Computed values

[DFT-r2SCAN] CrMoCN in P3m1, Bi substituting for Mo, 1 in 9: density of states within about 0.4 eV of the Fermi energy = 0.499 states/eV per atom, degree of spin polarisation around EF = 16.15 %, total spin magnetic moment of the cell = 8.534 μB, highest spin magnetic moment among all atomic sites = 1.987 μB
[DFT-r2SCAN] Sn₂CuAgNi₄ in P4/mmm, no. 123, point defect Sb_Sn (14-fold site), dopant: Sb, 25%: density of states within about 0.4 eV of the Fermi energy = 0.555 states/eV per atom
[DFT-PBE] Sn3SiGe4 in P-43m, B substituting for Sn, 1 in 12 (remark: doubtful): density of states within about 0.4 eV of the Fermi energy = 0.131 states/eV per atom
[LAK] NbTi₂TaO₈ in Pmmm, no. 47: density of states within about 0.4 eV of the Fermi energy = 0.388 states/eV per atom, degree of spin polarisation around EF = 68.36 %, highest spin magnetic moment among all atomic sites = 0.646 μB
[DFT-PBEsol] BiHgCa in F4̄3m, no. 216: density of states within about 0.4 eV of the Fermi energy = 0.563 states/eV per atom
[PBE+D3(BJ)] MoNbS₃Se in P3m1, no. 156, point defect Br_S (site 1 of 3), 1 out of 12: density of states within about 0.4 eV of the Fermi energy = 0.478 states/eV per atom
[DFT-PBEsol] CuSe₂ in Pnnm, no. 58, neutral point defect Hᵢ, calculated in a cell of 24 atoms: density of states within about 0.4 eV of the Fermi energy = 0.413 states/eV per atom
[DFT-PBE] IrCu in P4/mmm, no. 123: density of states within about 0.4 eV of the Fermi energy = 1.396 states/eV per atom, ΔH_mix from the Fm3̄m end members Ir and Cu = 279.5 meV atom⁻¹